Computed values

When N$_{3}$Ta$_{2}$V (Ima2) is calculated with DFT (PBEsol), the ρ(300 K) is 14.9 μΩ-cm. We ran DFT (PBEsol) on MoN$_{3}$Nb$_{2}$ (P6$_{3}$/mmc) and found that its ρ(300 K) is 30.0 μΩ-cm. When As$_{2}$LaRu$_{2}$ (I4/mmm) is calculated with DFT (PBEsol), the ρ(300 K) is 59.7 μΩ-cm. We ran r2SCAN meta-GGA on C$_{6}$Ti$_{5}$Zr (P4/mmm) and found that its ρ(300 K) is 18.9 μΩ-cm. We ran DFT (PBEsol) on Sc3RhAl3Sn2 (P-62m) and found that its ρ(300 K) is 30.6 μΩ-cm. When Mo$_{2}$Nb$_{3}$Ta$_{2}$ (R$\bar{3}$m) (in the unit cell of Nb$_{3}$W$_{2}$Mo$_{2}$) is calculated with DFT (PBEsol), the ρ(300 K) is 11.2 μΩ-cm. We ran r2SCAN meta-GGA on CHf$_{2}$Mg (R3m) and found that its ρ(300 K) is 24.9 μΩ-cm. We ran DFT (PBEsol) on CGaMo$_{2}$ (P6$_{3}$/mmc) (in the unit cell of Hf$_{2}$GaC) and found that its ρ(300 K) is 66.7 μΩ-cm. We ran DFT (PBEsol) on CuGaLaPd (R3m) and found that its ρ(300 K) is 34.1 μΩ-cm. When Au$_{2}$MgZr (P6$_{3}$/mmc) is calculated with DFT (PBEsol), the ρ(300 K) is 62.7 μΩ-cm. We ran r2SCAN meta-GGA on CaCu$_{5}$ (F$\bar{4}$3m) (in the unit cell of LaCu$_{5}$) and found that its ρ(300 K) is 33.4 μΩ-cm. When CN$_{4}$Ta$_{3}$Zr$_{2}$ (P3m1) (in the unit cell of Ta$_{3}$Nb$_{2}$CN$_{4}$) is calculated with r2SCAN meta-GGA, the ρ(300 K) is 42.2 μΩ-cm. When Al$_{9}$NbTaW (Fmm2) is calculated with DFT (PBEsol), the ρ(300 K) is 59.0 μΩ-cm. We ran DFT (PBEsol) on CuHfZn (Immm) and found that its ρ(300 K) is 27.3 μΩ-cm. In the lab, unstrained AgZn (phase not stated) shows a resistivity of 6.2 μΩ cm (298 K). When AgZn (R$\bar{3}$m) (in the unit cell of AuAg) is calculated with r2SCAN meta-GGA, the ρ(300 K) is 9.7 μΩ-cm. We ran r2SCAN meta-GGA on CaCu$_{3}$ (R$\bar{3}$m) and found that its ρ(300 K) is 9.0 μΩ-cm. When V6WSn (Pm-3) (on the lattice of V6WGe) is calculated with r2SCAN meta-GGA, the ρ(300 K) is 55.9 μΩ-cm. We ran r2SCAN meta-GGA on AlNY$_{3}$ (Pm$\bar{3}$m) (biaxially strained by +1.6% in the (111) plane, cell otherwise fixed) and found that its ρ(300 K) is 27.6 μΩ-cm. We ran DFT (PBEsol) on CuInSrZn$_{2}$ (Imm2) (in the unit cell of SrAgZn$_{2}$In) and found that its ρ(300 K) is 18.6 μΩ-cm. When CoMoTiV (F$\bar{4}$3m) is calculated with r2SCAN meta-GGA, the ρ(300 K) is 21.8 μΩ-cm. When AgCu$_{2}$GaS$_{4}$ (I$\bar{4}$2m) is calculated with r2SCAN meta-GGA, the ρ(300 K) is 46.2 μΩ-cm. When TiW2N3 (Cm) is calculated with r2SCAN meta-GGA, the ρ(300 K) is 26.5 μΩ-cm. When Ca$_{2}$In$_{3}$Sn (Cm) is calculated with DFT (PBEsol), the ρ(300 K) is 45.6 μΩ-cm. When LiZr$_{3}$ (Pmmn) is calculated with DFT (PBEsol) (remark: doubtful), the ρ(300 K) is 115.2 μΩ-cm. We ran DFT (PBEsol) on La$_{4}$Sc (I4/m) (remark: doubtful) and found that its ρ(300 K) is 118.3 μΩ-cm. When BaIn$_{3}$Mg (I4mm) is calculated with DFT (PBEsol), the ρ(300 K) is 30.5 μΩ-cm. We ran DFT (PBEsol) on CuNiRu$_{2}$ (P4mm) and found that its ρ(300 K) is 15.5 μΩ-cm. We ran DFT (PBEsol) on N$_{3}$Ta$_{2}$Ti (P6$_{3}$/mmc) and found that its ρ(300 K) is 39.9 μΩ-cm. We ran r2SCAN meta-GGA on Cu3Al (R-3m) and found that its ρ(300 K) is 4.7 μΩ-cm. When Ta2HfAsP2 (Amm2) (on the lattice of Ta2NbAsP2) is calculated with r2SCAN meta-GGA, the ρ(300 K) is 50.4 μΩ-cm. When AgInZr$_{2}$ (Pmm2) is calculated with DFT (PBEsol), the ρ(300 K) is 45.5 μΩ-cm. When AuCTaTi (R3m) is calculated with DFT (PBEsol) (remark: doubtful), the ρ(300 K) is 55.4 μΩ-cm.